{"compound": "hydroxylated monoclinic HfO2 (001) with a bridging OH density of 7.6 nm⁻²", "system": "reaction O-H* + O-InMe2* → (O)2InMe* + CH4 (later ligand exchange; following O-H* + InMe3 → O-InMe2* + CH4; the grafted In is bonded to two O of the surface), slab area 1.06 nm² per cell", "method": "r²SCAN+rVV10", "post-reaction HOMO level of the slab relative to E_vac (any gaseous by-product removed) [eV]": -6.45, "vacuum-referenced LUMO level of the slab after the step and desorption of any gaseous product [eV]": -1.80, "net change over the step in the simulation cell's out-of-plane dipole (positive outwards, initial surface to final surface, any gas-phase product removed) [e Å]": 0.26}
{"compound": "bare monoclinic WO3(001)", "system": "ordered monolayer of the carboxylic acid C8H8O2 (R-COOH → RCOO* + H*, R = benzyl, H* on a surface anion), 3.69 molecules per nm², 2 per cell", "method": "rev-vdW-DF2", "remark": "this kind of calculation missed its lab check; such changes were mostly too negative; protons moved, so the layer isn't quite the equation's product", "work function shift ΔΦ on coating (vacuum-level step, excluding band bending) [eV]": -2.08}
{"compound": "Ni at the Σ17 (530)[001] STGB in bcc Mo", "system": "site of lowest segregation energy, one solute atom per 0.87 nm²", "method": "r²SCAN", "distance from the Ni solute to the nearest Mo atom [Å]": 2.43, "net atomic charge of the Ni solute (Bader) [e]": -0.64, "Ni solute Voronoi volume [Å3]": 15.2}
{"compound": "NH2-terminated α-cristobalite SiO2(101) at 4.9 NH2 nm⁻²", "system": "etch step (*O)SiF3 + HF(g) + H2O(g) → *OH + H2O(g) + SiF4(g) (HF breaking the last Si-O back bond, with H2O as the proton's relay; once the site has reacted with 2 HF), supercell cross-section 1.63 nm²", "method": "r²SCAN+rVV10", "remark": "the saddle covers only a later part of the step; the surface is metastable, as it has a lower form", "change in outward dipole moment per cell from the initial surface to the transition state [e Å]": -0.52}